DFT results

* rhombohedral ordered Mg0.5Zn0.5Se in No. 160, at 4.5 GPa: DFT-PBEsol directionally averaged hole effective mass (harmonic mean) 0.312 m0
* Na7AgB4O10 in P1: PBE+D3(BJ) (remark: doubtful) directionally averaged hole effective mass (harmonic mean) 8.440 m0
* monoclinic BiSc3N4 in No. 12, on the lattice of YSc3N4: DFT-PBE directionally averaged hole effective mass (harmonic mean) 0.394 m0
* Ba2Bi2O2Se3 in C2/m, -1.5% uniaxial strain along [010]: DFT-PBE directionally averaged hole effective mass (harmonic mean) 0.519 m0
* hexagonal HfSiO4 (hafnium orthosilicate) in No. 187, -4.5% biaxial strain in the (0001) plane: DFT-PBEsol directionally averaged hole effective mass (harmonic mean) 1.728 m0, ΔE vs. the undeformed cell 39.06 meV per atom, average in-plane stress (tensile positive) -5.770 GPa
* cubic AlSb (aluminium antimonide) in No. 216: LDA (VWN) directionally averaged hole effective mass (harmonic mean) 0.150 m0; vs measured: hole mass = 0.4 m_e (zincblende, 300 K)
* tetragonal YGaN2 in No. 115: DFT-PBE directionally averaged hole effective mass (harmonic mean) 1.463 m0
* monoclinic hafnium dioxide in No. 14: DFT-PBEsol (remark: doubtful) directionally averaged hole effective mass (harmonic mean) 2.573 m0
* GeSe (germanium monoselenide), two-dimensional structure, +0.8% uniaxial strain along a shortest lattice vector: WC directionally averaged hole effective mass (harmonic mean) 0.114 m0
* trigonal ordered Mg0.25Cd0.25Zn0.5O in No. 156, +2% uniaxial strain along [11-20]: DFT-PBE directionally averaged hole effective mass (harmonic mean) 0.654 m0, ΔE vs. the undeformed cell 1.519 meV per atom, longitudinal stress in uniaxial tension (+) or compression (−) 1.901 GPa
* tetragonal ordered Sn0.5Si0.5C in No. 115, -0.8% uniaxial strain along [100]: DFT-PBE directionally averaged hole effective mass (harmonic mean) 0.370 m0, ΔE vs. the undeformed cell 0.906 meV per atom, longitudinal stress in uniaxial tension (+) or compression (−) -2.580 GPa
* TiCl4 in P2/c: r²SCAN+rVV10 (remark: doubtful) directionally averaged hole effective mass (harmonic mean) 2.106 m0
* Ba2Cd2BiAsF2 in P4mm, +1% biaxial strain in the (001) plane: DFT-PBE directionally averaged hole effective mass (harmonic mean) 0.251 m0, ΔE vs. the undeformed cell 1.106 meV per atom, average in-plane stress (tensile positive) 0.680 GPa
* monoclinic BeCd2HgTe4 in No. 6, +1.5% biaxial strain in the (010) plane, other dimensions held: AM05 directionally averaged hole effective mass (harmonic mean) 0.141 m0
* orthorhombic Pb2SbPO6 in No. 25: DFT-PBEsol directionally averaged hole effective mass (harmonic mean) 1.448 m0
* tetragonal Te3MoO12 in No. 83: DFT-PBE (remark: doubtful) directionally averaged hole effective mass (harmonic mean) 1.642 m0
* monoclinic ordered Ta1.5Nb0.5O5 in No. 6, +3.6% biaxial strain in the (001) plane: DFT (LDA) (remark: doubtful) directionally averaged hole effective mass (harmonic mean) 5.202 m0
* KYAlTaO6 in P4mm: DFT-PBE (remark: doubtful) directionally averaged hole effective mass (harmonic mean) 1.892 m0
* GeSi3 in Pmm2, at 3 GPa: DFT-PBEsol (remark: doubtful: the gap is so narrow that the bands may be inverted) directionally averaged hole effective mass (harmonic mean) 0.190 m0
* monoclinic ordered Ge0.2Si0.8C in No. 8: GFN1-xTB (tight binding) directionally averaged hole effective mass (harmonic mean) 0.699 m0
* cubic potassium tantalum oxide: DFT-PBEsol (remark: doubtful) directionally averaged hole effective mass (harmonic mean) 1.432 m0
* La5YO9 in Cm: DFT-PBEsol (remark: doubtful) directionally averaged hole effective mass (harmonic mean) 2.275 m0
* Sn3SiGe5C9 in P31m, +2% biaxial strain in the (0001) plane, other dimensions held: GLLB-SC directionally averaged hole effective mass (harmonic mean) 0.342 m0
* rhombohedral ordered AlSe0.5S0.5 in No. 160: DFT-PBE directionally averaged hole effective mass (harmonic mean) 0.508 m0